Simulation summary

| Formula | Symmetry | System | Method | Remark | Result |
|---|---|---|---|---|---|
| RuIn | Pm-3m | - | GGA-PBEsol | - | volume 16.2 Å³/atom |
| ilmenite-type BiNaO3 | - | +1.8% shear, axes [11-20] and [1-100] | GGA-PBEsol | - | mean distance to the nearest neighbour 2.157 Å; shortest distance from Bi to its first shell of neighbours 2.106 Å; longest distance from Bi to its first shell of neighbours 2.166 Å |
| TaScBO | P-6m2 | - | GGA-PBEsol | - | calculated band gap 0.00 eV |
| MgHg2S3 | P3m1 | - | GW (G0W0 from PBE) | - | calculated band gap 0.77 eV |
| AlTi2O4 | Fd-3m | pressurized to 9 GPa | GFN1-xTB (tight binding) | - | volume 8.9 Å³/atom |
| RuHgP2 | R3m | pressurized to 6 GPa | GGA-PBE | - | volume 19.9 Å³/atom |
| SiSe2 | I-42d | cell parameters taken from SiS2 | revPBE | - | hole mass (harmonic mean over directions) 0.476 m_e |
| FePI | Pmn21 | -2% uniaxial strain along [010] | revPBE | without LO-TO splitting | highest zone-center phonon frequency 385 cm-1 |
| TiZrSr2O6 | P4/mmm | - | WC | - | calculated band gap 1.76 eV |
| V2CSi | R-3m | +0.75% biaxial strain in the (0001) plane | SevenNet-l3i5 (machine-learned potential) | - | energy relative to the unstrained cell 0.820 meV/atom; mean in-plane stress, positive in tension 1.525 GPa |
| TiAgAl | P3m1 | - | HSE03 | doubtful: the step to a band edge, which was taken from another method's bands, may not hold here | calculated band gap 0.00 eV |
| Sn2CuAu5 | Pmm2 | - | GGA-PBEsol | - | density 14.79 g/cm³; mean distance to the nearest neighbour 2.778 Å; lattice constant a 4.521 Å; lattice constant b 5.916 Å; lattice constant c 5.399 Å; mean distance from the Au site to its 12 nearest neighbours 2.951 Å |
| Al5Ta3 | Pmmm | +3% shear, axes [010] and [001] | r²SCAN | - | density of states within about 0.2 eV of the Fermi level 0.447 states/eV per atom; energy relative to the unstrained cell 4.600 meV/atom; shear stress 3.036 GPa |
| WVC2 | Pmm2 | biaxial ε_∥ = -3%, (001) plane | GGA-PBEsol | - | density of states within about 0.2 eV of the Fermi level 0.644 states/eV per atom; mean Fermi velocity 3.240 10⁵ m/s; energy relative to the unstrained cell 42.93 meV/atom; mean in-plane stress, positive in tension -25.10 GPa |
| AlGa2As3 | I-4m2 | - | HSE06@PBE | - | calculated smallest direct gap 1.630 eV |
| Ga2AlBN4 | Cm | - | PET-OMAD-S (machine-learned potential) | - | formation energy -0.79 eV/atom |